Simulation summary

A gold atom occupying an iridium lattice site (Au_Ir) in CsCl-type AlIr (1 in 16) was studied in r2SCAN, where its near-Fermi-level density of states (DOS, window half-width ≈ 0.4 eV) equals 0.336 states/eV per atom.
Within r2SCAN, a selenium atom occupying a tellurium lattice site (Se_Te) in silver gallium telluride (Ag3GaTe4) in No. 121 (1 in 16) is found to have a near-Fermi-level density of states (DOS, window half-width ≈ 0.4 eV) of 0.576 states/eV per atom.
Within PBEsol, Pd3Ni intermetallic in No. 12 is found to have a near-Fermi-level density of states (DOS, window half-width ≈ 0.4 eV) of 1.547 states/eV per atom, a spin polarization around the Fermi energy of -40.80 % and a largest atomic spin magnetic moment of 0.852 Bohr magnetons.
Within PBEsol, a neutral zinc vacancy defect (Vac_Zn) in Ca2Rh3Zn intermetallic in No. 166 (24-atom cell) is found to have a near-Fermi-level density of states (DOS, window half-width ≈ 0.4 eV) of 0.944 states/eV per atom.
Nb3Ru4Al intermetallic in No. 123 was studied in HSE06, where its near-Fermi-level density of states (DOS, window half-width ≈ 0.4 eV) equals 0.475 states/eV per atom.
Within HSE06, Zn12In intermetallic in No. 139 is found to have a near-Fermi-level density of states (DOS, window half-width ≈ 0.4 eV) of 0.275 states/eV per atom.
Within PBEsol, a neutral titanium vacancy defect (Vac_Ti) (16-fold site) in Ti7Al6 intermetallic in No. 166 (52-atom cell) is found to have a near-Fermi-level density of states (DOS, window half-width ≈ 0.4 eV) of 0.841 states/eV per atom.
Within PBEsol, a neutral molybdenum vacancy defect (Vac_Mo) in Mo4Cr intermetallic in No. 87 (25-atom cell) is found to have a near-Fermi-level density of states (DOS, window half-width ≈ 0.4 eV) of 0.727 states/eV per atom.
Within HSE06, Sc3Zn2In in P4/mmm is found to have a near-Fermi-level density of states (DOS, window half-width ≈ 0.4 eV) of 0.497 states/eV per atom.
Within r2SCAN+rVV10, an iron atom occupying an indium lattice site (Fe_In) (3-fold site) in indium selenide (In3Se4) in No. 166 (1 in 12) (remark: doubtful: the run may have ended in a false, metastable or unconverged electronic or spin state) is found to have a near-Fermi-level density of states (DOS, window half-width ≈ 0.4 eV) of 0.212 states/eV per atom, a spin polarization around the Fermi energy of -41.83 % and a total spin magnetic moment of the cell of 4.011 Bohr magnetons.
Within r2SCAN, a copper atom occupying a titanium lattice site (Cu_Ti) in B2 RuTi (12.5% Cu) is found to have a near-Fermi-level density of states (DOS, window half-width ≈ 0.4 eV) of 0.577 states/eV per atom.
Within MVS, MgNi2Te3 in P6322 is found to have a near-Fermi-level density of states (DOS, window half-width ≈ 0.4 eV) of 0.562 states/eV per atom.
Within r2SCAN+rVV10, a zinc atom occupying a cobalt lattice site (Zn_Co) (site 1 of 6) in Co6Ni7Cu intermetallic in No. 156 (4.17% Zn) is found to have a near-Fermi-level density of states (DOS, window half-width ≈ 0.4 eV) of 0.882 states/eV per atom, a spin polarization around the Fermi energy of -67.96 %, a total spin magnetic moment of the cell of 60.54 Bohr magnetons and a largest atomic spin magnetic moment of 1.984 Bohr magnetons.
A neutral titanium antisite on the gallium site (Ti_Ga) (site 1 of 2) in TiGa6 intermetallic in No. 194 (28-atom cell) was studied in r2SCAN (remark: doubtful: the average over energy may be far from the value at the Fermi level itself, and can even change the other way), where its near-Fermi-level density of states (DOS, window half-width ≈ 0.4 eV) equals 0.382 states/eV per atom.
Within PBEsol, a neutral copper antisite on the iridium site (Cu_Ir) in iridium copper oxide (Ir4Cu3O12) in No. 204 (38-atom cell) is found to have a near-Fermi-level density of states (DOS, window half-width ≈ 0.4 eV) of 0.715 states/eV per atom.
Within r2SCAN-L, a lead atom occupying an aluminum lattice site (Pb_Al) in ordered Fe3Ga0.5Al0.5 in No. 123 (1 in 4) is found to have a near-Fermi-level density of states (DOS, window half-width ≈ 0.4 eV) of 0.504 states/eV per atom, a spin polarization around the Fermi energy of -45.51 %, a total spin magnetic moment of the cell of 56.02 Bohr magnetons and a largest atomic spin magnetic moment of 2.436 Bohr magnetons.